We ran rev-vdW-DF2//r2SCAN+rVV10 on the reaction [C4H11O3Si]H* + Ru(EtCp)2 → [C4H11O3Si]Ru(EtCp)* + EtCpH (Ru(EtCp)2 = bis(ethylcyclopentadienyl)ruthenium) at a full inhibitor layer of butyltrihydroxysilane (bound by Si(nBu)(OH)3 → SiC4H11O3* + ½ H2; 5.4 per nm²) on bare Cu(111) (1.48 nm² cell) (remark: not checked against measurements; from a constrained structure, not a true saddle; the reference layer relaxed to a lower form) and found that its ΔE‡ relative to the separated reactants is 6.60 eV and its barrier height measured from the adsorbed state is 7.04 eV.

We ran r2SCAN+rVV10 on the reaction HfCl4 → HfCl3* + Cl* at a full inhibitor layer of 1-hexyne (bound by BuCCH + OH* → C6H9* + H2O; 5.0 per nm²), less one molecule per cell, on amorphous HfO2 with 6.7 OH per nm² (1.19 nm² cell) (remark: not checked against measurements; one patch of a glass that a learned potential made; the top may be a constrained point on the way into the layer) and found that its ΔE‡ relative to the separated reactants is -0.24 eV and its ΔETS = ETS(with inhibitor) − ETS(without inhibitor), best site on each surface is 2.03 eV.

We ran optB88-vdW//r2SCAN+rVV10 on the reaction O-[C3H9Si]* + GaMe3 → O-GaMe2* + [C3H9Si]Me (GaMe3 = trimethylgallium) at a full inhibitor layer of (dimethylamino)trimethylsilane (bound by SiMe3(NMe2) + H* → SiC3H9* + C2H7N; 2.8 per nm²), less one molecule per cell, on amorphous SiO2 with 4.1 OH per nm² (1.45 nm² cell) (remark: not checked against measurements; one patch of a glass that a learned potential made; the slab has a lower form) and found that its ΔE‡ relative to the separated reactants is 1.52 eV and its barrier height measured from the adsorbed state is 2.22 eV.

We ran optB88-vdW//r2SCAN+rVV10 on the reaction [C6H5O]* + Hf(NMe2)4 → NMe2* + [C6H5O]Hf(NMe2)3* (Hf(NMe2)4 = tetrakis(dimethylamido)hafnium) at a full inhibitor layer of phenol (bound by phenol → C6H5O* + ½ H2; 2.5 per nm²) on bare Ru(0001) (1.57 nm² cell) (remark: not checked against measurements; an unconfirmed saddle) and found that its ΔE‡ relative to the separated reactants is 0.29 eV and its barrier height measured from the adsorbed state is 1.32 eV.

We ran optB88-vdW//r2SCAN+rVV10 on the reaction [C5H7O2]* + Mo(C6H6)2 → [C5H7O2]Mo(C6H6)* + C6H6 at a full inhibitor layer of acetylacetone (enol) (bound by Hacac → C5H7O2* + ½ H2; 3.4 per nm²), less one molecule per cell, on TiN(100) (clean surface) (lateral cell area: 1.78 nm²) (remark: not checked against measurements; a structure isn't fully relaxed; the top may be a constrained point on the way into the layer) and found that its ΔE‡ relative to the separated reactants is 0.61 eV.

When the reaction [C2H5O]* + MoF6 → F* + [C2H5O]MoF5* at a full inhibitor layer of ethanol (bound by EtOH → C2H5O* + ½ H2; 6.7 per nm²), less one molecule per cell, on clean tungsten (110) surface (lateral cell area: 1.48 nm²) is calculated with optB88-vdW//r2SCAN+rVV10 (remark: not checked against measurements; other bonds change too; the reference layer relaxed to a lower form; the top is only an upper limit; the top may be a constrained point on the way into the layer), the ΔE‡ relative to the separated reactants is -0.75 eV.

When the reaction Ru(EtCp)2 → Ru(EtCp)* + EtCp* (Ru(EtCp)2 = bis(ethylcyclopentadienyl)ruthenium) at a full inhibitor layer of butanethiol (bound by BuSH → C4H9S* + H*; 4.4 per nm²) on clean NiSi(010) facet (space group No. 62 in the Pnma setting, shortest lattice vector b) (lateral cell area: 1.13 nm²) is calculated with rev-vdW-DF2//r2SCAN+rVV10 (remark: not checked against measurements; a structure isn't fully relaxed; a surface atom is drawn up, over an unknown barrier; from a constrained structure, not a true saddle; other bonds change too; the inhibitors move aside, over an unknown barrier; the slab has a lower form), the ΔE‡ relative to the separated reactants is 5.72 eV, the barrier height measured from the adsorbed state is 6.43 eV and the ΔETS = ETS(with inhibitor) − ETS(without inhibitor), best site on each surface is 7.23 eV.

When the reaction Mo(MeCp)(CO)2(NO) → O* + C8H7MoNO2* (Mo(MeCp)(CO)2(NO) = dicarbonyl(methylcyclopentadienyl)(nitrosyl)molybdenum) at a full inhibitor layer of aniline (bound by aniline → C6H6N* + ½ H2; 2.6 per nm²) on bare Mo(110) (1.54 nm² cell) is calculated with rev-vdW-DF2//r2SCAN+rVV10 (remark: not checked against measurements; other bonds change too; the inhibitors move aside, over an unknown barrier), the ΔE‡ relative to the separated reactants is 0.00 eV, the barrier height measured from the adsorbed state is 0.61 eV and the ΔETS = ETS(with inhibitor) − ETS(without inhibitor), best site on each surface is 6.15 eV.

When the reaction O-[C3H9Si]* + ZnEt2 → O-ZnEt* + [C3H9Si]Et (ZnEt2 = diethylzinc) at a full inhibitor layer of (dimethylamino)trimethylsilane (bound by SiMe3(NMe2) + H* → SiC3H9* + C2H7N; 2.7 per nm²) on non-crystalline Al2O3 with 7.2 surface OH groups per square nanometer (lateral cell area: 1.11 nm²) is calculated with optB88-vdW//r2SCAN+rVV10 (remark: not checked against measurements; one patch of a glass that a learned potential made; the slab has a lower form), the ΔE‡ relative to the separated reactants is 1.27 eV, the barrier height measured from the adsorbed state is 2.15 eV, the reaction energy to the adsorbed products, relative to the separated reactants is -0.38 eV and the ΔEr for non-interacting reactants going to non-interacting products is 0.45 eV.

We ran rev-vdW-DF2//r2SCAN+rVV10 on the reaction [C6H5N]H* + CoCp(CO)2 → [C6H5N]Co(CO)2* + CpH (CoCp(CO)2 = dicarbonyl(cyclopentadienyl)cobalt) at a full inhibitor layer of aniline (bound by aniline → C6H6N* + ½ H2; 2.0 per nm²), less one molecule per cell, on bare Co(0001) (1.47 nm² cell) (remark: not checked against measurements; other bonds change too) and found that its ΔE‡ relative to the separated reactants is -1.44 eV, its barrier height measured from the adsorbed state is 1.28 eV and its reaction energy to the adsorbed products, relative to the separated reactants is -2.32 eV.